Simulation summary

When Ga4Se3S (Cm) (shear strain of +1.5% between the [010] and [100] directions) is calculated with rev-vdW-DF2, the electron band mass is 0.12 mₑ.
When Cs2Mg2KTlTe4 (Cm) is calculated with DFT-r2SCAN, the electron band mass is 0.70 mₑ.
When PtC2O4 (P21/c) is calculated with DFT-PBEsol (remark: doubtful), the electron band mass is 1.59 mₑ.
We ran PBEsol+U on BaSr2Ti3O9 (P-3m1) and found that its electron band mass is 0.61 mₑ.
When Ga2AlAg3S6 (P31c) (under uniaxial strain of +0.8% in the [11-20] direction) is calculated with DFT-r2SCAN, the electron band mass is 0.38 mₑ.
When GaAlS3 (R3m) is calculated with N12, the electron band mass is 0.33 mₑ.
When Ir2SbAsS2 (P21) is calculated with DFT-r2SCAN, the electron band mass is 0.49 mₑ.
We ran DFT-PBEsol on HgCd2Mg3Se6 (P3m1) (8 GPa) and found that its electron band mass is 0.12 mₑ.
We ran DFT (LDA) on Mo4SSe3Te4 (Cm) (shear strain of +2.4% between the [010] and [100] directions) and found that its electron band mass is 0.56 mₑ.
When Ca2SrBaSb2O (I4mm) is calculated with DFT-PBEsol, the electron band mass is 0.14 mₑ.
We ran DFT-r2SCAN on PbSi5Ge6 (C222) and found that its electron band mass is 0.27 mₑ.
We ran PBEsol+D3 on cubic CaSiO3 perovskite (Pm-3m) (-4.5% uniaxial strain along [001]) and found that its electron band mass is 0.52 mₑ.
We ran DFT-PBEsol on LaCrO3 (R-3c) (remark: doubtful) and found that its electron band mass is 0.83 mₑ.
We ran r2SCAN+rVV10 on C6H3Cl3 (C2/c) (-2.4% biaxial strain parallel to (001), zero out-of-plane strain) and found that its electron band mass is 2.91 mₑ.
When YOI (R-3m) is calculated with r2SCAN+rVV10, the electron band mass is 1.24 mₑ.
When WOBr4 (I4) (-0.75% biaxial strain in the (001) plane) is calculated with GLLB-SC, the electron band mass is 1.10 mₑ.
When ZnY2SnN4 (I-42m) is calculated with DFT-HSE06, the electron band mass is 0.24 mₑ.
We ran DFT-PBEsol on ZnAgPS2O2 (C2) and found that its electron band mass is 0.31 mₑ.
When CuSrSeF (P4/nmm) is calculated with WC, the electron band mass is 0.22 mₑ.
We ran LAK on Ba2AlNbO6 (Fm-3m) (remark: doubtful) and found that its electron band mass is 1.12 mₑ.
When SnZrMg2O6 (R3) is calculated with DFT-r2SCAN, the electron band mass is 0.50 mₑ.
We ran MS1 on CdK2Cl4 (C2/m) and found that its electron band mass is 0.50 mₑ.
We ran DFT (LDA) on a sheet of SnS (remark: doubtful) and found that its electron band mass is 0.15 mₑ.
When Al2CuPS2 (I-4m2) is calculated with DFT-r2SCAN, the electron band mass is 0.42 mₑ.